First-principles data

Crystal; Case; Functional; Remark; Result
GaN (0001) face with adsorbed chlorine (Cl/top-layer Ga atomic ratio = 0.75); "surface Ga atom (bonded to 3 N and Cl; 2.1 Å below the surface's top heavy atom; one of 12 alike)"; PBEsol ΔSCF on r2SCAN+rVV10 geometries; "its lab check passed, but had no case like this; the slab has an unscreened polarization field; the slab's own field lowers the top's lines by roughly 0.2 eV against the substrate's"; Ga 2p3/2 chemical shift referenced to the substrate's own Ga 2p3/2 line 0.37 eV
amorphous InGaZnO4 surface with OH at an areal density of 6.9 nm⁻²; "surface Ga atom (bonded to 5 O; 2.1 Å below the adsorbate-free surface's top heavy atom) beside intact adsorbed InCl3, surface coverage 0.86 nm⁻²"; r2SCAN ΔSCF on r2SCAN+rVV10 geometries; "its lab check passed, but had no case like this; one small patch, and a learned potential made the glass; the surface is metastable, as it has a lower form; partly dissociated, with a bond stretched by over 18%; a bond of the surface opens"; "Ga 2p3/2 chemical shift referenced to the substrate's own Ga 2p3/2 line 0.14 eV; initial-state component of the Ga 2p3/2 binding energy shift with respect to the substrate line -0.18 eV; relaxation contribution to the Ga 2p3/2 chemical shift with respect to the substrate peak 0.32 eV"
bare β-Ga2O3(010); "surface Ga atom (bonded to 3 O, and to Cl of the adsorbate; 0.1 Å above the adsorbate-free surface's top heavy atom) beside the adsorbed product of the step MoO2Cl2 → MoO2Cl* + Cl*, coverage 0.73 per nm²"; r2SCAN ΔSCF on r2SCAN+rVV10 geometries; "its lab check passed, but had no case like this; the surface is metastable, as it has a lower form; the product may have lower forms"; "Ga 2p3/2 chemical shift referenced to the substrate's own Ga 2p3/2 line 0.11 eV; initial-state component of the Ga 2p3/2 binding energy shift with respect to the substrate line 0.19 eV; relaxation contribution to the Ga 2p3/2 chemical shift with respect to the substrate peak -0.08 eV"